Computed values

formula, symmetry, theory, bulk modulus B0 [GPa]
WSi5C6, #21, GGA-PBEsol, 214